Computed values

formula & space group & system & theory & remark & result \\
\hline
AgGaGeS$_4$ & I-4, no. 82 & spin-unpolarized & r2SCAN & - & bulk elastic modulus 40 GPa \\
Ni$_2$Rh$_7$ & P-31m, no. 162 & - & r2SCAN & - & volumetric mass density 11.71 g cm⁻³; energy relative to competing phases 37 meV/atom; E$_{coh}$ per atom 5.23 eV/atom; DOS at E$_F$ 1.21 per eV per atom \\
LiFe$_2$I$_6$ & C2/c, no. 15 & - & r2SCAN & - & ΔE$_f$ -0.59 eV/atom \\
SnHgAg2SeS3 & Cm, monoclinic & (110)-oriented surface & r2SCAN & - & E$_{surf}$ 0.30 J/m^2 \\
Mn2Fe7 & P-3m1 & - & r2SCAN & - & volumetric mass density 7.39 g cm⁻³; energy relative to competing phases 104 meV/atom; E$_{coh}$ per atom 4.24 eV/atom; DOS at E$_F$ 0.77 per eV per atom \\
half-Heusler ScPdBi & F-43m, no. 216 & - & the relaxation of a second structure type (r2SCAN) & - & calculated Kohn–Sham gap of the ZrBeSi-type phase 0.00 eV \\
Nd$_2$MnGa$_6$ & Fm-3m, no. 225 & (110) slab & r2SCAN & - & WF 4.04 eV \\
KNaS$_2$O$_7$ & P-1, no. 2 & - & r2SCAN+rVV10 & - & ΔE$_f$ -1.83 eV/atom \\
LiGe$_3$SbTe$_5$ & Cm, no. 8 & - & AFQMC on cohesion (against r2SCAN) & - & AFQMC correction to the cohesive energy 0.13 eV/atom \\
Cr$_5$Si & Cmmm, no. 65 & - & r2SCAN & - & bulk elastic modulus 90 GPa \\
Li3CaCuN2 & Imma & - & r2SCAN & - & shear modulus 43 GPa; E 107 GPa \\
LiNi$_2$O$_4$ & Imma, no. 74 & - & HSE06 & - & calculated minimum vertical gap between the valence and conduction bands 2.51 eV; volumetric mass density 4.90 g cm⁻³ \\
Ti5NiSb3 & P63/mcm & - & r2SCAN & the magnetic order is undecided & net magnetization 0.00 μ_B/atom \\
Ti$_2$VO$_4$ & Fdd2, no. 43 & - & HSEsol & - & calculated VBM–CBM gap 1.24 eV \\
BiScO$_4$ & P2/c, no. 13 & - & the RPA on a reaction (on r2SCAN's orbitals, with some energies from r2SCAN) & from its rivals & mean discharge potential against lithium with a lower cut-off of 1.5 V from the random-phase approximation (RPA) 2.48 V \\
monoclinic ZnAs$_2$ & - & (100) slab & r2SCAN+rVV10 & - & E$_{surf}$ 0.55 J/m^2 \\